Calculated properties

a single Mo adatom on Cu(111) with Co in a quarter of its top layer was studied in transition-state theory on RPBE with PBEsol's prefactor (remark: not checked against measurements; functionals disagree on its spin; the added element's arrangement is assumed), where its jump rate per path along the easiest diffusion direction at 25 °C equals 0.62 s⁻¹, its jump rate per path along the easiest diffusion direction at 100 °C equals 220 s⁻¹, its jump rate per path along the easiest diffusion direction at 250 °C equals 190000 s⁻¹ and its jump rate per path along the easiest diffusion direction at 400 °C equals 7.7e+06 s⁻¹.
Within LAK ΔSCF on r2SCAN geometries, a Ga atom (with a share of the trapped electrons; neighbours O at 1.86, 1.91 and 2.28 Å; H at 1.79 Å; nearest metal Ga at 2.47 Å; 1.38 Å from the defect) at an O vacancy holding one H (charge -1; as H on metal; the missing O was bonded to 2 Ga; nearest metals Ga at 1.4 Å, Ga at 1.7 Å, Ga at 2.6 Å, In at 2.9 Å and In at 3.5 Å) in In-Ga-O in the amorphous phase (In:Ga at. ratio 1:2) (remark: not checked against measurements; a learned potential made the glass; metals trap two of the electrons, and in HSE06 such forms are almost never as stable as charge +1; without the cell's charged background, about 0.2 eV higher per unit of positive charge) is found to have a Ga 2p chemical shift in binding energy, referenced to the average of all Ga sites in the defect-free film of -0.64 eV.
Within binary-encounter-Bethe (BEB) theory on G0W0 levels//ωB97X-D3(BJ), gaseous Zn(iPr)2 (name: diisopropylzinc) (remark: this method missed its lab check) is found to have a maximum total EI cross section of 21.3 Å².
Within PBEsol on HSE06 geometries, Ta substituting for Hf in o-hafnium oxide (space group Pca2_1) (charge -1, spin 1, about C1 symmetry, nucleus: O with 2 Hf at 2.01 to 2.07 Å and 1 Ta at 2.18 Å, 2.18 Å from the atom with the most spin) (remark: the electron may be partly the host's own) is found to have an isotropic ¹⁷O HFCC of 0.31 MHz, an anisotropic ¹⁷O hyperfine coupling constant b (A∥ = a + 2b) of 1.28 MHz, an eQV_zz/h at the ¹⁷O nucleus of 1.75 MHz and a local spin population from Voronoi analysis of 0.071 electrons.
Within PBE0-D3(BJ)/SMD//B3LYP-D4, aqueous-phase Ta–O bond scission in the Ta2O5 cluster model TaO(OH)2-OTaO(OH)2 by CH3COOH (microsolvated by 3 extra waters, 1 mol/L etchant, metal binds the entering ligand first) (remark: this method missed its lab check; includes the metal's uptake of water; the metal may hold too few waters; forms with a further bridge, which can be much lower, were left out) is found to have a relative Gibbs energy of TS4 (Ta-O bond breaking, 25 °C, separated reactants set to zero) of -32.4 kJ/mol.
the formation of SiHCl2* and H* from SiH2Cl2* on the Ni/Si-terminated NiSi(111) slab with Cl preadsorbed at an areal density of 6.9 nm⁻² (supercell area of 1.16 nm²) was studied in harmonic transition-state theory on r2SCAN+rVV10//rev-vdW-DF2 (remark: the same calculation in rev-vdW-DF2 missed its lab check on clean surfaces' barriers), where its log₁₀ of the forward rate constant kf (s⁻¹) at 200 °C equals 4.8, its log₁₀ of the forward rate constant kf (s⁻¹) at 300 °C equals 6.0, its log₁₀ of the forward rate constant kf (s⁻¹) at 400 °C equals 6.9 and its log10(sr) at 300 °C, with sr the reactive sticking coefficient without blocking by the layer equals -6.8.
the SiH2Cl2* → SiH2Cl* + Cl* step on CsCl-type RuSi(110) with Ru/Si termination and a tmm precoverage of 2.1 nm⁻² (0.97 nm² cell, tmm: trimethylenemethane) was studied in harmonic transition-state theory on optB88-vdW//rev-vdW-DF2 (remark: the same calculation in rev-vdW-DF2 missed its lab check on clean surfaces' barriers; the barrier may be far too high, as the path may not begin at the reactant's lowest pose), where its log10 kb (s⁻¹ per site, unit coverages) at 300 °C equals 2.9 and its log10(sr) at 300 °C, with sr the reactive sticking coefficient without blocking by the layer equals 0.0.
P diffusion along the Σ9 (221)[1-10] symmetric tilt grain boundary in fcc Rh was studied in r²SCAN (remark: this method missed its lab check; may depend on the cell's width), where its Em^[11-4] (P interstitial/interstitialcy) equals 3.10 eV.
Within HSE, the complex formed by Li substituting for Ga and interstitial H in β-gallium oxide (space group C2/m) (on Ga bonded to 4 O at 1.84 Å on average, magnetization 2 μB per cell at charge +1 and 1 μB per cell at charge 0) (remark: such energies were too low in their lab check) is found to have a vertical optical emission energy, conduction band to defect, charge +1 before capture of 1.89 eV.
hexagonal wurtzite ZnO with 8.33% anion-site S doping (Zn48O44S4 supercell, cell shape and volume relaxed to zero stress) was studied in HSE (remark: not checked against measurements), where its basal-plane static dielectric constant at fixed strain equals 8.44 and its static relative permittivity εr along c at constant strain equals 9.47.
Within HSE06 on r2SCAN geometries, an O atom (bonded to 3 In and 1 Zn at 2.07 to 2.20 Å) in a-In–Ga–Zn–O with cation ratio In:Ga:Zn = 2:1:1 (melt-quench model no. 8, without defects) (remark: such values missed their lab check; a learned potential made the glass) is found to have a C_Q (e²qQ/h) of ¹⁷O of -1.98 MHz.
Within PBEsol + Landauer transport, the (44-81) twin boundary of TaN with the WC structure (remark: the same calculation in r2SCAN missed its lab check on pure metals' clean boundaries; a lower structure may exist; sensitive to the cell, as the crystal has few channels) is found to have an area-specific resistance of 63.9 fΩ m², a mean electron reflection probability of 74.3 % and a Landauer–Büttiker conductance per unit area of 0.01163 ×10¹⁵ S/m².
Within transition-state theory on r2SCAN+rVV10, one N2 molecule in GeS2 with an amorphous structure (at the bottleneck in one periodic cell, closest contact 2.76 Å between N of the gas and S of the glass, opening centred 2.48 Å from the nearest atom of the undisturbed structure) (remark: not checked against measurements; a learned potential made the glass; one of the path's saddles is unconfirmed, so the barrier may be too low; uncertain by an order of magnitude or more; a real film may be far more permeable) is found to have a log10 permeability coefficient (mol m⁻¹ s⁻¹ Pa⁻¹) for that cell at 25 °C, dilute gas of -23.8, a log10 permeability coefficient (mol m⁻¹ s⁻¹ Pa⁻¹) for that cell at 200 °C, dilute gas of -20.4 and a log10 permeability coefficient (mol m⁻¹ s⁻¹ Pa⁻¹) for that cell at 400 °C, dilute gas of -18.6.
Al(CH3)2Cl* ⟶ Al(CH3)2* + Cl* on a 3.1 nm⁻² Cp-precovered, Al-terminated RuAl(100) surface (supercell area of 1.61 nm²) was studied in optB88-vdW//rev-vdW-DF2 (remark: the same calculation in rev-vdW-DF2 missed its lab check on clean surfaces' barriers; the barrier may be far too high, as the top wasn't joined to the reactant; any barrier to entering the layer is left out; no saddle, as the path falls straight to the products), where its peak energy of the proposed reaction pathway with respect to the gaseous reactant equals -0.26 eV.
the aqueous complexation reaction [Ge(OH)6]²⁻ + C4H6O5 = [Ge(C4H3O5)(OH)3]²⁻ + 3 H2O (ligand, in any protonation state: L-malate) was studied in PBE0-D3(BJ)/SMD//B3LYP-D4 with 12 explicit outer waters (remark: not checked against measurements, and ωB97M-V/SMD's mean absolute error on binding constants is 2.5 log units), where its logarithm of the equilibrium constant (log_10 K) at 25 °C equals 18.4.
Within RPBE on r2SCAN+rVV10 geometries, (0001)-oriented wurtzite Al0.67Sc0.33N between shorted (110)-oriented molybdenum electrodes (8 cation planes thick, ordered alloy with zigzag chains of the rarer cation, bcc Mo strained to fit the film, abrupt single-domain model, with 1/3 N removed for each outermost cation at its top interface, polarized toward the top interface) (remark: not checked against measurements) is found to have an out-of-plane E-field in the film (negative if depolarizing) of -0.2 MV/cm.
Within r2SCAN+rVV10, CoCp(CO)2 adsorbed on bare TiN(100) (coverage 0.86 per nm², intact) (remark: this method missed its lab check; partly dissociated, with a bond stretched by over 18%) is found to have an E_slab+ads − E_slab − E_ads,free of -2.20 eV.
A Zn atom (with a share of the trapped electrons; neighbours O at 2.03, 2.09 and 2.11 Å; nearest metal Zn at 2.42 Å; 4.84 Å from the defect) at an O vacancy holding one H (charge -1; as H on metal; the missing O was bonded to 3 In and 2 Zn; nearest metals In at 1.8 Å, Zn at 2.1 Å, In at 2.3 Å, In at 2.8 Å and Zn at 2.9 Å) in In-Zn-O in the amorphous phase (In:Zn at. ratio 1:2) was studied in LAK on r2SCAN geometries (remark: such values missed their lab check; a learned potential made the glass; it may ionize in a larger cell; metals trap two of the electrons, and in HSE06 such forms are almost never as stable as charge +1), where its ⁶⁷Zn C_Q equals 17.0 MHz and its asymmetry parameter η of the electric field gradient tensor equals 0.73.
Within HSE, polar orthorhombic (Pca21) Hf0.5Zr0.5O2 with Sr on 6.25% of the cation sites and Nb on 12.5% of the cation sites (no applied stress, one SQS realization with cell contents Hf13Zr13Nb4Sr2O64) (remark: not checked against measurements) is found to have a computed band gap (counting any defect levels) of 4.70 eV.
Within ωB97M-V/C-PCM//B3LYP-D4, F⁻-induced Nb–O bond scission in the Nb2O5 model cluster NbO(OH)2-ONbO(OH)2 in water (microsolvated by 3 extra waters, 1 mol/L etchant, metal binds the entering ligand first) (remark: this method missed its lab check; rough, as its top isn't a saddle; the metal has fewer neighbors than in many solids, so may react far more easily than its film; the metal may hold too few waters; ωB97M-V's barriers on metals are below measured ones; forms with a further bridge, which can be much lower, were left out) is found to have a Δ‡G at 25 °C (greatest increase from the reactants or any preceding local minimum) of 55.8 kJ/mol and a log10 of the pseudo-first-order Eyring rate constant per bond in s⁻¹ at 25 °C and 1 mol/L etchant of 3.0.
the BH2 adsorbate on Ir(111) precovered with acetylacetonate (acac) at an areal density of 1.9 nm⁻² (1.61 nm² cell, acac: acetylacetonate) was studied in RPBE//rev-vdW-DF2 (remark: the same calculation in rev-vdW-DF2 missed its lab check on clean surfaces; the clean surface's cell may differ in width), where its E_ads − E_ads(clean surface), positive if weaker equals 0.17 eV.
S_i diffusion in zirconium disilicide (space group Cmcm) (in its equilibrium configuration S kicks out a host Si atom and occupies its site) was studied in PBEsol on rescaled r2SCAN geometries (remark: not checked against measurements), where its activation energy for migration in the (010) plane neglecting zero-point energy equals 1.08 eV and its migration energy Em within the (010) plane including r2SCAN ZPE equals 1.07 eV.
a shorted capacitor of polar (Pca21) ZrO2 (001) between Ti-ended TiC(111) electrodes (8 cation planes thick, rock-salt TiC strained to fit the film, abrupt single-domain model, polarization counted from cubic fluorite) was studied in TASK on r2SCAN+rVV10 geometries (remark: not checked against measurements; the film became distorted at an interface), where its out-of-plane E-field in the film (negative if depolarizing) equals -0.9 MV/cm.
the Pd3Si-terminated Fe2P-type Pd2Si(0001) / 7.4 O atoms per nm² / Pd3Si2-terminated Fe2P-type Pd2Si(0001) junction (listed from the bottom up, close-packed rows parallel, the two leads aligned) was studied in RPBE (remark: the same calculation in r2SCAN missed its lab check; an idealized interface; the parted faces rebuild; a lower structure may exist), where its work of separation at the weakest cut equals 1.30 J/m².
the aqueous-phase reaction between H2O2 and GeF2(OH)(GeH3) forming H2O and GeF2(OH)(OGeH3) (undissociated species, c = 1 mol/L, pure H2O as implicit solvent only) was studied in ωB97M-V/SMD//B3LYP-D4 (remark: checked against only a few measurements), where its reaction Gibbs energy ΔrG at 25 °C equals -338.8 kJ/mol and its change in electronic energy on reaction equals -356.8 kJ/mol.
HCN on Si-precovered (3.9 nm⁻²), Si-terminated NbSi2(10-12) (supercell area of 1.53 nm²) was studied in optB88-vdW//rev-vdW-DF2 (remark: the same calculation in rev-vdW-DF2 missed its lab check on clean surfaces; the search may have missed a lower arrangement of the layer; the clean surface was searched harder than the layer), where its E_ads − E_ads(clean surface), positive if weaker equals 0.52 eV.
Within r²SCAN, a Ga atom (bonded to 4 O; 3.48 Å from the defect) at an O vacancy (charge 0; the missing O was bonded to 2 Ga and 1 Zn; nearest metals Ga at 1.5 Å, Ga at 1.7 Å, Zn at 2.5 Å, Ga at 3.5 Å and Ga at 3.8 Å) in Ga-Zn-O in the amorphous phase (Ga:Zn at. ratio 1:1) (remark: not checked against measurements; a learned potential made the glass; with the core hole its sign may differ) is found to have a Ga 1s XPS binding energy shift (initial-state approximation) referenced to the mean of all Ga sites in the defect-free film of -0.01 eV and an initial-state chemical shift of the Ga 1s XPS binding energy from the same atom's defect-free value of 0.14 eV.
The etch step (*N)3Si(NH2) + HF(g) + HF(g) → (*N)3SiF + HF(g) + NH3(g) (HF replacing NH2, with a second HF as the proton's relay) on a-Si3N4 surface at coverages of 4.3 nm⁻² for NH2 and 4.3 nm⁻² for NH (Si site with initial Si-N bond lengths of 1.72, 1.75, 1.77 and 1.77 Å, cleavage of the 1.72 Å bond, 1.16 nm² surface cell) was studied in RPBE//r2SCAN+rVV10 (remark: not checked against measurements; a proton is already shared or passed in the adsorbed state; one patch of a glass that a learned potential made; one site of one small amorphous model; the surface is metastable, as it has a lower form), where its E_coads (both molecules before reaction, negative when bound) equals -1.16 eV.
Ir substituting for B in Al7BN8 (space group Cm) (alloy with an ordered atomic arrangement) was studied in r2SCAN with HSE06 band edges (remark: spin-orbit coupling matters here, and is left out; less sure for a partly filled d or f shell; the host's gap may be too narrow), where its charge-state transition level (1+/2+) referenced to the VBM equals 1.35 eV, its charge-state transition level (1+/2+) under the CBM equals 3.74 eV, its charge-state transition level (0/1+) referenced to the VBM equals 1.99 eV, its donor ionization energy (0/1+) equals 3.10 eV, its acceptor ionization energy (1-/0) equals 3.13 eV and its charge-state transition level (1-/0) under the CBM equals 1.96 eV.
antipolar orthorhombic (Pbca) ZrO2 doped with 3.12 cat.% Zn, charge-compensated by oxygen vacancies on 1.56% of the O sites (polar-phase (111) in-plane lattice, ε∥ = 0%, this phase in its lowest-energy epitaxial orientation, single quasirandom Zr31ZnO63 supercell) was studied in HSE06 on r2SCAN+rVV10 geometries (remark: not checked against measurements), where its computed band gap (counting any defect levels) equals 5.10 eV.
Within binary-encounter-Bethe (BEB) theory on G0W0 levels//ωB97X-D3(BJ), gaseous LaH2(NH2) (name: amidodihydridolanthanum) (remark: not checked against measurements) is found to have a k_ion (Maxwellian electrons, kBT = 2 eV) of 9.6e-16 m³/s, a k_ion (Maxwellian electrons, kBT = 3 eV) of 5.6e-15 m³/s, a k_ion (Maxwellian electrons, kBT = 5 eV) of 2.7e-14 m³/s and a k_ion (Maxwellian electrons, kBT = 10 eV) of 1e-13 m³/s.
Within rev-vdW-DF2, the bond scission of adsorbed CH2CNH that gives CHCNH* and H* on platinum (111) is found to have a transition-state C–H bond length for the bond being broken of 1.49 Å, an absolute value of the transition-state imaginary frequency, frozen slab of 752 cm⁻¹, a net adsorbate charge at the transition state from Bader analysis of 0.01 e and a zero-point energy correction to the forward activation energy of -0.16 eV.